Calculated properties

## non-crystalline In–Ga–Zn oxide with [In]:[Ga]:[Zn] = 10:1:1, O atom (bonded to 1 In, 1 Ga and 1 Zn; to 2 In, 1 Ga and 1 Zn without the defect; 3.60 Å from the defect) at an O vacancy holding one H (charge +1; as H on metal; the missing O was bonded to 2 In and 1 Ga; nearest metals Ga at 2.0 Å, In at 2.3 Å, In at 2.7 Å, Zn at 3.7 Å and Ga at 3.8 Å)
r2SCAN meta-GGA results
remark: not checked against measurements; a learned potential made the glass; without the cell's charged background, about 0.2 eV higher per unit of positive charge; with the core hole its sign may differ
initial-state O 1s binding-energy shift (relative to its element's mean in the defect-free film): 0.08 eV
initial-state O 1s binding-energy shift (relative to the same atom without the defect): -0.36 eV

## non-crystalline In–Ga–Zn oxide with [In]:[Ga]:[Zn] = 1:4:1, O atom (bonded to 1 In, 1 Ga and 1 Zn; 3.74 Å from the defect) at an O vacancy with one H 2.6 Å away (charge -1; as H on metal; the missing O was bonded to 1 In and 2 Ga; the metals nearest to the vacant site are Ga at 1.4 Å, In at 1.9 Å, Ga at 2.1 Å, Zn at 3.1 Å and Ga at 3.4 Å)
r2SCAN meta-GGA results
remark: not checked against measurements; a learned potential made the glass; metals trap two of the electrons, and in HSE06 such forms are almost never as stable as charge +1; without the cell's charged background, about 0.2 eV higher per unit of positive charge; with the core hole its sign may differ
initial-state O 1s binding-energy shift (relative to its element's mean in the defect-free film): -0.71 eV
initial-state O 1s binding-energy shift (relative to the same atom without the defect): -0.22 eV

## amorphous Ga-Zn oxide (Ga:Zn = 5:1), O atom (bonded to 2 Ga; to 3 Ga without the defect; 2.40 Å from the defect) at an O vacancy holding one H (charge -1; as H on metal; the missing O was bonded to 3 Ga; nearest metals Ga at 1.8 Å, Ga at 1.8 Å, Ga at 2.5 Å, Ga at 3.4 Å and Ga at 3.7 Å)
r2SCAN meta-GGA results
remark: not checked against measurements; a learned potential made the glass; metals trap two of the electrons; without the cell's charged background, about 0.2 eV higher per unit of positive charge; with the core hole its sign may differ
initial-state O 1s binding-energy shift (relative to its element's mean in the defect-free film): -1.10 eV
initial-state O 1s binding-energy shift (relative to the same atom without the defect): -1.04 eV

## non-crystalline In-Zn oxide of metal composition In:Zn = 5:1, O atom (bonded to 4 In; 3.29 Å from the defect) at interstitial H (charge -1; as H on metal; nearest metals In at 1.9 Å, In at 2.0 Å, In at 2.9 Å, Zn at 3.1 Å and Zn at 3.4 Å)
r2SCAN meta-GGA results
remark: not checked against measurements; a learned potential made the glass; usually not the lowest form at this charge; without the cell's charged background, about 0.2 eV higher per unit of positive charge; with the core hole its sign may differ
initial-state O 1s binding-energy shift (relative to its element's mean in the defect-free film): 0.61 eV
initial-state O 1s binding-energy shift (relative to the same atom without the defect): 0.13 eV

## non-crystalline In-Ga oxide of metal composition In:Ga = 2:1, O atom (bonded to 3 In and 1 Ga; 3.00 Å from the defect) at an O vacancy holding two H (charge +2; as one H on metal and a hydroxyl; the missing O was bonded to 2 In and 1 Ga; nearest metals Ga at 1.9 Å, In at 2.2 Å, In at 2.2 Å, In at 3.4 Å and In at 3.7 Å)
r2SCAN meta-GGA results
remark: not checked against measurements; a learned potential made the glass; without the cell's charged background, about 0.2 eV higher per unit of positive charge; with the core hole its sign may differ
initial-state O 1s binding-energy shift (relative to its element's mean in the defect-free film): 0.75 eV
initial-state O 1s binding-energy shift (relative to the same atom without the defect): 0.18 eV

## non-crystalline In–Ga–Zn oxide with [In]:[Ga]:[Zn] = 1:3:6, O atom (bonded to 4 Zn; to 5 Zn without the defect; 3.06 Å from the defect) at an O vacancy holding one H (charge +1; as H on metal; the missing O was bonded to 1 Ga and 3 Zn; nearest metals Zn at 1.7 Å, Zn at 2.1 Å, Ga at 2.7 Å, Zn at 2.7 Å and Ga at 3.5 Å)
r2SCAN meta-GGA results
remark: not checked against measurements; a learned potential made the glass; without the cell's charged background, about 0.2 eV higher per unit of positive charge; with the core hole its sign may differ
initial-state O 1s binding-energy shift (relative to its element's mean in the defect-free film): -0.49 eV
initial-state O 1s binding-energy shift (relative to the same atom without the defect): -0.33 eV

## non-crystalline In-Zn oxide of metal composition In:Zn = 1:5, O atom (bonded to 1 In and 3 Zn; 3.20 Å from the defect) at interstitial H (charge +1; as a hydroxyl; nearest metals In at 2.5 Å, Zn at 2.5 Å, Zn at 2.6 Å, Zn at 2.8 Å and Zn at 2.8 Å)
r2SCAN meta-GGA results
remark: not checked against measurements; a learned potential made the glass; includes a lasting rearrangement of the glass; without the cell's charged background, about 0.2 eV higher per unit of positive charge; with the core hole its sign may differ
initial-state O 1s binding-energy shift (relative to its element's mean in the defect-free film): 0.26 eV
initial-state O 1s binding-energy shift (relative to the same atom without the defect): 0.68 eV

## non-crystalline Ga-Zn oxide of metal composition Ga:Zn = 1:5, O atom (bonded to 1 Ga and 2 Zn; 2.82 Å from the defect) at an O vacancy holding two H (charge 0; as two H on metals; the missing O was bonded to 1 Ga and 3 Zn; nearest metals Zn at 1.6 Å, Ga at 2.0 Å, Zn at 2.2 Å, Zn at 2.3 Å and Ga at 3.3 Å)
r2SCAN meta-GGA results
remark: not checked against measurements; a learned potential made the glass; with the core hole its sign may differ
initial-state O 1s binding-energy shift (relative to its element's mean in the defect-free film): 0.08 eV
initial-state O 1s binding-energy shift (relative to the same atom without the defect): 0.01 eV

## non-crystalline In–Ga–Zn oxide with [In]:[Ga]:[Zn] = 3:2:1, O atom (bonded to 3 In and 1 Zn; 2.68 Å from the defect) at an O vacancy (charge 0; the missing O was bonded to 2 In and 1 Ga; nearest metals In at 1.7 Å, In at 1.9 Å, Ga at 2.6 Å, Ga at 3.1 Å and Ga at 3.4 Å)
r2SCAN meta-GGA results
remark: not checked against measurements; a learned potential made the glass; with the core hole its sign may differ
initial-state O 1s binding-energy shift (relative to its element's mean in the defect-free film): -0.33 eV
initial-state O 1s binding-energy shift (relative to the same atom without the defect): -0.07 eV

## amorphous InGaZnO4 (cooled at 3 K/ps), O atom (bonded to 2 Ga and 1 Zn; 3.95 Å from the defect) at an O vacancy (charge 0; the missing O was bonded to 2 In and 2 Zn; nearest metals In at 1.9 Å, In at 1.9 Å, Zn at 2.2 Å, Zn at 2.3 Å and Ga at 3.4 Å)
r2SCAN meta-GGA results
remark: not checked against measurements; a learned potential made the glass; with the core hole its sign may differ
initial-state O 1s binding-energy shift (relative to its element's mean in the defect-free film): 0.11 eV
initial-state O 1s binding-energy shift (relative to the same atom without the defect): 0.01 eV

## amorphous In-Ga-Zn oxide (In:Ga:Zn = 4:1:1), O atom (bonded to 2 In, 1 Ga and 1 Zn; to 2 In and 1 Ga without the defect; 1.76 Å from the defect) at an O vacancy holding one H (charge -1; as H on metal; the missing O was bonded to 2 In, 1 Ga and 1 Zn; nearest metals Zn at 2.0 Å, In at 2.2 Å, In at 2.3 Å, Ga at 2.5 Å and Ga at 3.3 Å)
r2SCAN meta-GGA results
remark: not checked against measurements; a learned potential made the glass; it may ionize in a larger cell; metals trap two of the electrons, and in HSE06 such forms are almost never as stable as charge +1; without the cell's charged background, about 0.2 eV higher per unit of positive charge; with the core hole its sign may differ
initial-state O 1s binding-energy shift (relative to its element's mean in the defect-free film): 0.19 eV
initial-state O 1s binding-energy shift (relative to the same atom without the defect): 0.12 eV

## non-crystalline In-Ga oxide of metal composition In:Ga = 1:1, O atom (bonded to 2 In and 1 Ga; 3.52 Å from the defect) at an O vacancy (charge +2; the missing O was bonded to 2 In and 1 Ga; nearest metals In at 2.3 Å, In at 2.4 Å, Ga at 3.3 Å, In at 3.4 Å and In at 3.6 Å)
r2SCAN meta-GGA results
remark: not checked against measurements; a learned potential made the glass; without the cell's charged background, about 0.2 eV higher per unit of positive charge; with the core hole its sign may differ
initial-state O 1s binding-energy shift (relative to its element's mean in the defect-free film): -0.62 eV
initial-state O 1s binding-energy shift (relative to the same atom without the defect): -0.34 eV

## amorphous In-Ga-Zn oxide (In:Ga:Zn = 1:2:1), O atom (bonded to 2 In and 1 Ga; 2.66 Å from the defect) at interstitial H (charge -1; as H on metal; nearest metals Ga at 1.6 Å, Ga at 1.8 Å, Ga at 2.8 Å, In at 3.0 Å and Ga at 3.2 Å)
r2SCAN meta-GGA results
remark: not checked against measurements; a learned potential made the glass; usually not the lowest form at this charge; without the cell's charged background, about 0.2 eV higher per unit of positive charge; with the core hole its sign may differ
initial-state O 1s binding-energy shift (relative to its element's mean in the defect-free film): 0.15 eV
initial-state O 1s binding-energy shift (relative to the same atom without the defect): -0.04 eV

## non-crystalline In-Ga oxide of metal composition In:Ga = 1:2, O atom (bonded to 3 Ga; 3.33 Å from the defect) at interstitial H (charge +1; as a hydroxyl; nearest metals Ga at 2.3 Å, Ga at 2.7 Å, In at 2.7 Å, Ga at 2.8 Å and Ga at 2.9 Å)
r2SCAN meta-GGA results
remark: not checked against measurements; a learned potential made the glass; includes a lasting rearrangement of the glass; without the cell's charged background, about 0.2 eV higher per unit of positive charge; with the core hole its sign may differ
initial-state O 1s binding-energy shift (relative to its element's mean in the defect-free film): -0.36 eV
initial-state O 1s binding-energy shift (relative to the same atom without the defect): -0.14 eV

## amorphous In-Zn oxide (In:Zn = 1:1), O atom (bonded to 4 Zn; 3.19 Å from the defect) at an O vacancy holding one H (charge +1; as H on metal; the missing O was bonded to 1 In and 2 Zn; nearest metals Zn at 1.7 Å, Zn at 1.9 Å, In at 2.2 Å, Zn at 3.3 Å and Zn at 3.5 Å)
r2SCAN meta-GGA results
remark: not checked against measurements; a learned potential made the glass; without the cell's charged background, about 0.2 eV higher per unit of positive charge; with the core hole its sign may differ
initial-state O 1s binding-energy shift (relative to its element's mean in the defect-free film): 0.21 eV
initial-state O 1s binding-energy shift (relative to the same atom without the defect): 0.15 eV

## Ga2O3 in the amorphous state, O atom (bonded to 3 Ga; 2.92 Å from the defect) at interstitial H (charge -1; as H on metal; nearest metals Ga at 1.5 Å, Ga at 2.6 Å, Ga at 2.6 Å, Ga at 2.7 Å and Ga at 3.4 Å)
r2SCAN meta-GGA results
remark: not checked against measurements; a learned potential made the glass; usually not the lowest form at this charge; without the cell's charged background, about 0.2 eV higher per unit of positive charge; with the core hole its sign may differ
initial-state O 1s binding-energy shift (relative to its element's mean in the defect-free film): -0.44 eV
initial-state O 1s binding-energy shift (relative to the same atom without the defect): -0.23 eV